Simulation summary

compound, space group, system, functional, volume [Å³ per atom]
BeCu2GeSe2S2, C2, -, GGA-PBEsol, 18.3
V2CP MAX phase, -, -, r²SCAN, 11.0
PbTi4O9, C2, -, MACE-MPA-0 (machine-learned potential), 14.4
intermetallic CuIr3, Cmmm, uniaxially strained by +1.2% along [100], HSE, 13.7